Computed values

Calculations on the (110) surface plane of RhPtNiGa in F-43m (8.4 Å thick film) with GGA-PBEsol yield a work function φ of 5.04 eV. With SOGGA, we obtain for a thin (010)-oriented layer of SrAu2AgGe (approximately 9 Å in thickness, {100}-oriented with respect to the parent tetragonal axes) a work function φ of 3.61 eV. Calculations on the (001) surface plane of CaPdIn2 in Cmcm (3.9 Å thick film) with vdW-DF2 yield a work function φ of 3.66 eV. With r2SCAN meta-GGA, we obtain for the (10-10) surface plane of La3RuIn in P63/mmc (6.5 Å thick film) a work function φ of 3.06 eV. With DFT-LDA, we obtain for a sheet of CuClI in C2/m (2 layers) a work function φ of 5.94 eV. Calculations on the (001) surface of Ta2Cr in I4/mmm (19.3 Å film) with GGA-PBEsol yield a work function φ of 4.25 eV. With MS1, we obtain for the (010) surface plane of Si3CSn2 in Cm (7.7 Å thick film) a work function φ of 4.61 eV. Calculations on the (100) surface of CaPtSiGe2 in I4mm (8.7 Å film) with r2SCAN meta-GGA yield a work function φ of 4.28 eV. Calculations on a tin atom occupying a gallium lattice site (SnGa) in a sheet of In3GaSe3S (1 of 4 replaced) with WC (remark: doubtful) yield a work function φ of 4.60 eV. Calculations on the (110) surface of FePt4 in I4/m (8.7 Å film) with HISS (remark: doubtful: the cells may be in different spin or electronic states, so their differences needn't come from the stated change) yield a work function φ of 5.32 eV. With HSE06 hybrid DFT, we obtain for the (10-10) surface plane of Pd5Sn in R32 (8.3 Å thick film) a work function φ of 4.77 eV. Calculations on the (110) surface plane of Ti3Nb2Ru5 in P2/m (8.4 Å thick film) with GGA-PBEsol yield a work function φ of 3.83 eV. With r2SCAN meta-GGA, we obtain for a (101) film of Rh5Al (about 11 Å thick ({331} on the underlying cubic axes)) a work function φ of 4.54 eV. With HSE06 hybrid DFT, we obtain for the (010) surface of Ag5Sn in C2/m (8.8 Å film) (remark: doubtful) a work function φ of 3.80 eV. Calculations on the (100) surface plane of BaIr2GaSn in P4/nmm (6.6 Å thick film) with HSE06 hybrid DFT yield a work function φ of 3.54 eV. Calculations on the (100) surface plane of LuFe4Ge2 in P42/mnm (10.5 Å thick film) with HSE12 (remark: doubtful) yield a work function φ of 4.53 eV. With HSE06 hybrid DFT, we obtain for the (110) surface plane of PdCuZnAl in P4mm (8.6 Å thick film) a work function φ of 4.75 eV. Calculations on a thin (11-20)-oriented layer of CaLa2P (thickness ≈ 8 Å, indices referred to the ordered cell) with DFT-LDA yield a work function φ of 2.84 eV. With r2SCAN meta-GGA, we obtain for the (11-20) surface plane of AlTiSiN in P63mc (5.7 Å thick film) (remark: doubtful: a label or description may not fit the structure that was computed) a work function φ of 3.72 eV. With HSE12s, we obtain for the (10-10) surface of ZrCu2Sn in P63/mmc (11.1 Å film) a work function φ of 3.37 eV. With GGA-PBEsol, we obtain for the (001) surface of NiVO4 in C2/m (12.0 Å film) a work function φ of 6.26 eV. With GGA-PBEsol, we obtain for the (001) surface plane of MgCu4P2 in P42/mnm (7.4 Å thick film) (remark: doubtful) a work function φ of 5.02 eV. Calculations on the (100) surface of ZrS in P4/nmm (5.4 Å film) with GGA-PBEsol (remark: doubtful: the cell's symmetry or starting geometry may have kept it from a lower structure) yield a work function φ of 3.66 eV. Calculations on the (100) surface of BaPtGa3 in I4mm (11.2 Å film) with optB88-vdW yield a work function φ of 3.71 eV.